HCO adsorbed on Ru(0001) by rev-vdW-DF2 (remark: this method missed its lab check; some starts fell apart, so it may be short-lived) -> formation energy referenced to gas-phase CH4, H2O and H2 1.14 eV
oxygen interstitial close to the amorphous HfO2/amorphous InGaZn4O7 interface, 4.3 Å into the amorphous HfO2 from interface 1, bonded to 2 Hf + 1 O at charge +2, bonded to 3 Hf at charge -2, Fermi level at the VBM of amorphous InGaZn4O7, against O2 molecules by HSE06 (remark: one site in one model; not checked against measurements) -> formation energy, charge state 0 0.17 eV
interstitial molecular O2 in amorphous In-Ga-Zn-O with In:Ga:Zn of 3:1:2, relative to O2 gas with E_F at the conduction band minimum, for a void-adjacent site whose q = 0 configuration is triplet O2 with neither O metal-bound by DD-PBE0 (remark: a learned potential made the glass; not checked against measurements, and a related check on crystals missed; without dispersion; one site in one model) -> formation energy of the defect in the 0 charge state 1.70 eV
O interstitial in amorphous In-Ga-Zn-O (In:Ga:Zn = 10:1:1), at a site where it rests at charge 0 as a peroxide ion, with O bonded to In at 2.23 Å, In at 2.25 Å, and O bonded to Zn at 1.97 Å, In at 2.26 Å, In at 2.41 Å, Fermi level at the conduction band minimum, against ½O2 by HISS (remark: a learned potential made the glass; not checked against measurements, and a related check on crystals missed; a single hole may be bound too weakly; one site in one model) -> formation energy of the defect in the -1 charge state 0.34 eV
Co(CH2CHCH2)(CO)2_ads on cobalt (0001) by rev-vdW-DF2 (remark: this method missed its lab check) -> E_f (vs. Co(s), CH4(g), H2O(g), H2(g)) 4.92 eV
SiCH2CHCH2/CoSi2(111) (Si-terminated) by optB88-vdW//rev-vdW-DF2 (remark: the same calculation in rev-vdW-DF2 missed its lab check) -> formation energy referenced to gas-phase CH4, SiH4 and H2 2.19 eV
O adatom on Al/Sc-terminated Al3Sc(111) by r2SCAN+rVV10//rev-vdW-DF2 (remark: the same calculation in rev-vdW-DF2 missed its lab check) -> formation energy ΔE_f with respect to gaseous H2O and H2 -2.27 eV
HCO adsorbed on Rh(111) precovered with 6.0 Cl per nm², 1.01 nm² cell by rev-vdW-DF2 (remark: this method missed its lab check on clean surfaces) -> formation energy referenced to gas-phase CH4, H2O and H2 1.49 eV
CH2CHCHC adsorbed on Si-terminated ZrSi2(021) (axes c < a < b) by RPBE//rev-vdW-DF2 (remark: the same calculation in rev-vdW-DF2 missed its lab check) -> formation energy ΔE_f with respect to gaseous CH4 and H2 5.01 eV
amorphous indium zinc oxide (1:2 In:Zn) with one O replaced by F, O site with original O–In bond lengths of 2.11, 2.13, 2.26 and 2.32 Å, E_F at the CBM, referenced to ½F2 and ½O2 by HISS (remark: a learned potential made the glass; not checked against measurements; one site in one model; includes a lasting rearrangement of the glass) -> formation energy of the defect in the +1 charge state -0.82 eV
self-trapped holes (a peroxide at charge +2) in amorphous In-Ga-Zn oxide (In:Ga:Zn = 1:2:1), on atoms within a few Å of an O site at the top of the valence band, originally bonded to Ga at 1.88 Å, Zn at 1.95 Å, Zn at 2.00 Å, Zn at 2.08 Å, Fermi level at the conduction band minimum, against the perfect film by DD-PBE0 (remark: a learned potential made the glass; not checked against measurements, and a related check on crystals missed; a single hole may be bound too weakly; one site in one model; includes a lasting rearrangement of the glass; a lower form of another sort isn't counted) -> formation energy of the defect in the +1 charge state 2.99 eV
Mo(PhEt) adsorbed on Mo(110), PhEt: ethylbenzene by RPBE//rev-vdW-DF2 (remark: the same calculation in rev-vdW-DF2 missed its lab check) -> formation energy referenced to solid Mo and gas-phase CH4 and H2 8.78 eV
CH3NCH2CH adsorbed on Ni/Si-terminated NiSi(111) by optB88-vdW//rev-vdW-DF2 (remark: the same calculation in rev-vdW-DF2 missed its lab check) -> formation energy referenced to gas-phase CH4, NH3 and H2 1.48 eV
Ta(HN(CH3)2)(N(CH3)2)2(NH) adsorbed on N-terminated ε-TaN(10-11) by rev-vdW-DF2 (remark: this method missed its lab check) -> E_f (vs. Ta(s), CH4(g), NH3(g), H2(g)) 0.09 eV
F interstitial in amorphous In-Ga-Zn-O (In:Ga:Zn = 5:1:6), fluoride site at q = -1, F–Zn bond lengths 1.98 and 2.02 Å, Fermi level at the CBM, referenced to ½F2 by r2SCAN (remark: a learned potential made the glass; not checked against measurements; one site in one model) -> formation energy of the defect in the -1 charge state -3.24 eV
near-interface O vacancy at Al2O3 on cation-terminated In0.5Ga0.5As(001), 0.8 Å into the amorphous Al2O3 from interface 2, the lower cation-terminated (001) face of In0.5Ga0.5As against Al2O3, at a site bonded to 1 Al + 1 Ga + 1 In, Fermi level at the VBM of In0.5Ga0.5As, against O2 molecules by r2SCAN (remark: one site in one model; includes a wider rearrangement of the stack; not checked against measurements) -> formation energy, charge state +1 4.91 eV, formation energy, charge state 0 4.48 eV, formation energy, charge state -1 5.22 eV, formation energy, charge state -2 5.99 eV